With r2SCAN+U, we obtain for o-dysprosium manganite a field gradient Vzz (Mn) of -0.98 ×10²¹ V/m², a field gradient's asymmetry (Mn) of 0.50, a quadrupole coupling size (Mn) of 7.83 MHz and a highest NQR line (Mn) of 2.25 MHz. With r2SCAN+SOC, we obtain for Rb3BS3 in P21/c a valence spin splitting of 0.00 meV, a valence spin splitting coefficient α of 0.00 eV Å, a conduction spin splitting of 0.00 meV and a conduction spin splitting coefficient α of 0.00 eV Å. Calculations on Sn2I3Cl in C2/m with r2SCAN+rVV10 yield an energy above hull of 32 meV/atom, a cohesive energy of 2.77 eV/atom, a density of 4.94 g/cm³ and a formation energy with spin-orbit coupling of -0.656 eV/atom. With r²SCAN, we obtain for Ti2MnPtSb2 in R3m a reflectance (450 nm) of 47 %, a reflectance (550 nm) of 47 %, a reflectance (633 nm) of 45 % and a reflectance (650 nm) of 45 %. With r²SCAN, we obtain for Sc2MgRh4In in R-3m (remark: metallic, and in good metals electrons carry most of the heat) a bulk over shear modulus of 2.13, a longitudinal sound speed of 5.45 km/s, a transverse sound speed of 2.93 km/s, a mean sound speed of 3.27 km/s, a Debye temperature of 387 K and a minimum lattice thermal conductivity of 0.99 W/(m K). Calculations on Rb2PbO2 in P-1 with r2SCAN+rVV10 yield an elastic constant (C11) of 54.1 GPa, an elastic constant (C12) of 15.8 GPa, an elastic constant (C13) of 20.7 GPa, an elastic constant (C22) of 34.6 GPa, an elastic constant (C23) of 14.2 GPa and an elastic constant (C33) of 35.6 GPa. With r²SCAN, we obtain for La2AgAuSn2 in P3m1 a nearest neighbours (Ag–Sn) of 2.82 Å, a nearest neighbours (Au–Sn) of 2.83 Å, a nearest neighbours (La–Au) of 3.21 Å and a nearest neighbours (La–Ag) of 3.24 Å. With r²SCAN, we obtain for Pd4Cu2Ag3 in C2/m a mean Bader charge (Pd) of -0.19 e, a mean Bader charge (Cu) of 0.26 e and a mean Bader charge (Ag) of 0.08 e.